DFT results

- Mn₃IrRhTe₈ in No. 8, external pressure of 4 GPa: GGA-PBEsol net moment 0.5 μB/atom
- Sc₃FeO₆ in No. 36, ferromagnetic: WC net moment 0.5 μB/atom
- Ni₃Co in No. 194: GGA-PBEsol net moment 0.9 μB/atom; vs experiment: Co0.25Ni0.75 (alloy, fcc, Fm-3m): saturation moment per atom 0.876 μB (298 K)
- CrCu₅As in No. 123: r²SCAN (remark: not the ground state) net moment 0.6 μB/atom
- CaCo3CuB in P6/mmm, +1.5% biaxial strain in the (0001) plane: rMS-RPBEl net moment 0.5 μB/atom
- MnCo₄Ga₃ in No. 47, +2.4% (100) biaxial strain, out-of-plane dimension fixed: r²SCAN (remark: doubtful) net moment 0.6 μB/atom
- Fe₃Co₂ in No. 164, -1.5% biaxial strain parallel to (0001): r²SCAN net moment 2.4 μB/atom
- Fe₆Al₅Ga₃ in No. 6: r²SCAN (remark: doubtful) net moment 0.7 μB/atom
- Ba₂PdNiSb₂ in No. 187, +2.4% (0001) biaxial strain, out-of-plane dimension fixed: GGA-PBEsol net moment 0.1 μB/atom
- Mn₂OsSi in No. 216, at the lattice parameters of Mn₂FeSi: WC net moment 0.5 μB/atom
- Nb2VSe4Te2 in P3m1: HSE net moment 0.3 μB/atom
- NaMnHf₂F₁₁ in No. 12: PBE+U net moment 0.3 μB/atom
- TiNbCo₄ in No. 51: GGA-PBEsol net moment 0.2 μB/atom
- TiFeSi2 in Fm-3m: r²SCAN net moment 0.6 μB/atom
- TiVO₄ in No. 47: HSE net moment 0.2 μB/atom
- PuSn₃ in No. 221: r²SCAN (remark: not the ground state) net moment 1.4 μB/atom